First-principles data

| Compound | Space group | Case | Functional | Remark | Result |
|---|---|---|---|---|---|
| Ti-Ni-Rh compound Ti3NiRh2 | P4/mmm | - | MS2 | - | density of electronic states g(E) within roughly 0.2 eV on either side of the Fermi level 1.171 states/eV per atom |
| Co3Al2Ge2 | Immm | on the lattice of Co3Ga2Ge2 | HSE03 | - | density of electronic states g(E) within roughly 0.2 eV on either side of the Fermi level 0.307 states/eV per atom |
| Mo2PtB2 (molybdenum platinum boride) | Immm | same cell size and shape as Mo2CoB2 | r2SCAN+SOC | - | density of electronic states g(E) within roughly 0.2 eV on either side of the Fermi level 0.361 states/eV per atom |
| half-Heusler CuMgBi | - | - | LDA | - | density of electronic states g(E) within roughly 0.2 eV on either side of the Fermi level 0.196 states/eV per atom; mean Fermi speed 7.962 10⁵ m/s |
| Ga3SbNAs3 | Pmm2 | same cell size and shape as Ga3AlNAs3 | BLYP | - | density of electronic states g(E) within roughly 0.2 eV on either side of the Fermi level 0.378 states/eV per atom |
| Au-Sn compound AuSn2 | R-3m | strained +1.5% in shear between [11-20] and [0001] | SOGGA | - | density of electronic states g(E) within roughly 0.2 eV on either side of the Fermi level 0.492 states/eV per atom; mean Fermi speed 9.598 10⁵ m/s; strain energy per atom 0.294 meV atom⁻¹; shearing stress 0.202 GPa |
| MgYScAu2 | I-4m2 | - | HSE06 | - | density of electronic states g(E) within roughly 0.2 eV on either side of the Fermi level 0.668 states/eV per atom |
| HgSnSe (mercury tin selenide) | Cmme | (001) biaxial strain, ε = -1% | r²SCAN | - | density of electronic states g(E) within roughly 0.2 eV on either side of the Fermi level 0.127 states/eV per atom |
| beta-WB | Cmcm | uniaxially strained by -2.4% along [010] | r2SCAN-L | - | density of electronic states g(E) within roughly 0.2 eV on either side of the Fermi level 0.386 states/eV per atom; mean Fermi speed 6.696 10⁵ m/s; strain energy per atom 8.063 meV atom⁻¹; uniaxial normal stress (compression negative) -10.36 GPa |
| Ti-Rh compound Ti3Rh5 | P4/mmm | - | optB86b-vdW | - | density of electronic states g(E) within roughly 0.2 eV on either side of the Fermi level 0.869 states/eV per atom |
| NiSi (nickel silicide) | Fm-3m | - | BEEF-vdW | - | density of electronic states g(E) within roughly 0.2 eV on either side of the Fermi level 0.593 states/eV per atom; mean Fermi speed 8.044 10⁵ m/s; relative total energy (Pnma phase taken as zero) 506.3 meV atom⁻¹ |
| ThCr2Si2-type BaRh2As2 | I4/mmm | - | HISS | - | density of electronic states g(E) within roughly 0.2 eV on either side of the Fermi level 0.377 states/eV per atom |
| Co-Fe-Zn compound Co2FeZn | P4/mmm | - | PBEsol | - | density of electronic states g(E) within roughly 0.2 eV on either side of the Fermi level 0.896 states/eV per atom; mean Fermi speed 2.117 10⁵ m/s; spin polarization around the Fermi energy -49.42 %; Hill shear modulus 78.06 GPa; VRH Young's modulus 206.8 GPa; elastic tensor component C11 351.3 GPa |
| TaCrC (tantalum chromium carbide) | P3m1 | +1.5% equibiaxial strain in (11-20), other strain components zero | PBEsol | - | density of electronic states g(E) within roughly 0.2 eV on either side of the Fermi level 0.451 states/eV per atom; mean Fermi speed 3.831 10⁵ m/s; strain energy per atom 9.965 meV atom⁻¹; avg. in-plane stress (+ = tension) 8.787 GPa |
| AgAcPH | P4/nmm | strained +1.2% in shear between [100] and [001] | PBEsol | - | density of electronic states g(E) within roughly 0.2 eV on either side of the Fermi level 0.029 states/eV per atom; strain energy per atom 0.502 meV atom⁻¹; shearing stress 0.740 GPa |
| CaZr2Co2 | I4/mmm | - | PBEsol | - | density of electronic states g(E) within roughly 0.2 eV on either side of the Fermi level 0.816 states/eV per atom; Hill shear modulus 31.23 GPa; VRH Young's modulus 84.88 GPa; elastic tensor component C11 136.1 GPa; elastic tensor component C12 96.82 GPa; elastic tensor component C13 78.86 GPa |
| Mg2Ge (magnesium germanide) | P4/nmm | - | AM05 | - | density of electronic states g(E) within roughly 0.2 eV on either side of the Fermi level 0.278 states/eV per atom |
| Zr3Te2 (zirconium telluride) | I4/mmm | - | LDA | - | density of electronic states g(E) within roughly 0.2 eV on either side of the Fermi level 0.612 states/eV per atom |
| Hf3Fe2Ni | P4/mmm | +3% uniaxial strain along [100], other dimensions held | OFR2 | - | density of electronic states g(E) within roughly 0.2 eV on either side of the Fermi level 0.840 states/eV per atom; uniaxial normal stress (compression negative) 8.636 GPa |
| β-AuSe | - | uniaxially strained by +1.5% along [001] | r2SCAN+D3(BJ) | - | density of electronic states g(E) within roughly 0.2 eV on either side of the Fermi level 0.054 states/eV per atom |
| Pd-Ag compound Pd4Ag | R-3m | - | PBEsol | - | density of electronic states g(E) within roughly 0.2 eV on either side of the Fermi level 1.627 states/eV per atom |
| ScTe (scandium telluride) | P-6m2 | - | r²SCAN | - | density of electronic states g(E) within roughly 0.2 eV on either side of the Fermi level 1.337 states/eV per atom; mean Fermi speed 2.584 10⁵ m/s; Hill shear modulus 44.92 GPa; VRH Young's modulus 110.3 GPa; elastic tensor component C11 106.1 GPa; elastic tensor component C12 37.27 GPa |
| Sr2Cu | Pnnm | - | r²SCAN | - | density of electronic states g(E) within roughly 0.2 eV on either side of the Fermi level 0.662 states/eV per atom |
| Mn-Pd compound MnPd8 | I4/mmm | - | LDA | - | density of electronic states g(E) within roughly 0.2 eV on either side of the Fermi level 1.454 states/eV per atom; spin polarization around the Fermi energy 14.39 %; maximum local spin moment 3.920 Bohr magnetons |
| WP2 (tungsten phosphide) | Cmc2_1 | (001) biaxial strain, ε = +1% | HSE06 | - | density of electronic states g(E) within roughly 0.2 eV on either side of the Fermi level 0.148 states/eV per atom; strain energy per atom 3.995 meV atom⁻¹; avg. in-plane stress (+ = tension) 4.365 GPa |
| V2WSi6 | C222 | - | PBEsol+SOC | - | density of electronic states g(E) within roughly 0.2 eV on either side of the Fermi level 0.459 states/eV per atom |
| Ca2CuO3 | Immm | - | r²SCAN | - | density of electronic states g(E) within roughly 0.2 eV on either side of the Fermi level 0.115 states/eV per atom; Hill shear modulus 71.26 GPa; VRH Young's modulus 179.7 GPa; Voigt-Reuss-Hill Poisson ratio ν_VRH 0.261; longitudinal wave speed cL in a polycrystal 7.199 km/s; polycrystalline shear wave velocity 4.096 km/s |
| Ir-Al compound Ir5Al3 | Cmmm | same cell size and shape as Pt5Al3 | WC | - | density of electronic states g(E) within roughly 0.2 eV on either side of the Fermi level 0.837 states/eV per atom |
| TiAlSi (titanium aluminum silicide) | Cmcm | same cell size and shape as TiGaSi | PBEsol | - | density of electronic states g(E) within roughly 0.2 eV on either side of the Fermi level 0.519 states/eV per atom; unscreened plasma energy averaged over polarisation directions 4.231 eV; (ρλ)_avg over directions 12.99 10⁻¹⁶ Ω m² |
| Al-Pt-Ga compound AlPt2Ga | I4/mmm | - | PBEsol | - | density of electronic states g(E) within roughly 0.2 eV on either side of the Fermi level 0.383 states/eV per atom; mean Fermi speed 8.751 10⁵ m/s; unscreened plasma energy averaged over polarisation directions 7.787 eV; (ρλ)_avg over directions 7.786 10⁻¹⁶ Ω m² |
| V | Im-3m | uniaxially strained by -0.75% along [111] | r2SCAN+rVV10 | doubtful: the average over energy may be far from the value at the Fermi level itself, and can even change the other way | density of electronic states g(E) within roughly 0.2 eV on either side of the Fermi level 1.671 states/eV per atom |
| CuSn3O4 (copper tin oxide) | Amm2 | - | rVV10 | - | density of electronic states g(E) within roughly 0.2 eV on either side of the Fermi level 0.204 states/eV per atom; Hill shear modulus 21.18 GPa; VRH Young's modulus 52.98 GPa; Voigt-Reuss-Hill Poisson ratio ν_VRH 0.251 |